First-principles data

* InBr(111) [Cmcm] with a MoTe2(0001) [P63/mmc] overlayer: r²SCAN+rVV10 work of separation 0.32 J/m², shortest distance across 3.44 Å, interface dipole -0.06 eV
* GaN(100) [F-43m] with a WC(10-10) [P-6m2] overlayer: r²SCAN+rVV10 (remark: this method failed a lab check: work of separation) work of separation 4.11 J/m²
* Li(110) on Ni2Si(101) (Co2Si structure): r²SCAN+rVV10 spacing 1.59 Å
* amorphous SiO2/largely crystalline HfO2 with a layer of Ge-V oxide containing 50% Ge and 50% V at a coverage of 3.6×10¹⁴ cations/cm²: r²SCAN with HSE06's opening (remark: a learned potential made the glass; this method failed its lab check) theoretical slab gap 3.613 eV
* amorphous TiO2 on Si(001): r²SCAN with hybrid band edges (remark: a learned potential made the glass; doubtful; this method failed its lab check) photoemission threshold 1.20 eV
* Fm-3m YP(100) on C2/c Ba2ZnO3(001): r²SCAN+rVV10 with HSE06 band edges (remark: this method failed a lab check: a barrier's change between two metals on one substrate) electron barrier 1.78 eV, hole barrier 2.69 eV
* InGaP2(112) [P-4m2] [zincblende (110)] with an Al5C3N(0001) [P63/mmc] overlayer: r²SCAN+rVV10 work of separation 0.51 J/m², shortest distance across 2.45 Å, interface dipole -0.55 eV
* 1L-BiOI/1L-In2Se3-oct: HSE06 with r²SCAN's spin-orbit shift theoretical lower sheet's gap 1.504 eV, theoretical upper sheet's gap 2.015 eV
* LaSn3(111) [Pm-3m]/MgGeP2(100) [I-42d] interface: r²SCAN+rVV10 with HSE06 band edges (remark: this method failed a lab check: a barrier's change between two metals on one substrate) electron barrier 0.82 eV, hole barrier 1.26 eV
* film of CaAl2 on Si(111): r²SCAN with HSE06 band edges (remark: this method failed its lab check) electron barrier 0.43 eV, hole barrier 0.69 eV
* RuTi in contact with a-ZrO2: r²SCAN (remark: a learned potential made the glass) work function of the parted electrode 3.756 eV, unrelaxed work of separation 3.467 J/m²
* Fe(110) [Im-3m] with a Pt(111) [Fm-3m] overlayer: r²SCAN+rVV10 work of separation 5.27 J/m², shortest distance across 2.37 Å, contact potential 0.78 eV
* InP/ZnCdS (Zn content 18.75%) heterojunction grown on InP(110): HSE06 with spin–orbit coupling (remark: this method failed a lab check: barrier for electrons) electron barrier from the first layer into the second -0.170 eV
* KO(110) [Cmce] with a BiInO3(100) [Pna21] overlayer: r²SCAN+rVV10 work of separation 0.77 J/m², shortest distance across 2.13 Å, interface dipole 2.38 eV
* LiB3O5(100) [Pna21] grown on Gd2O3(110) [Ia-3]: r²SCAN+rVV10 with HSE06 band edges (remark: 4f levels left out) valence offset (film less substrate) -1.67 eV, conduction offset (film less substrate) 1.35 eV
* Ni(001)–CoSi(110) interface: r²SCAN+rVV10 (remark: this method failed its lab check) work of separation 4.28 J/m², work of adhesion (at most twice the metal's surface energy) 4.28 J/m², contact angle 62 degrees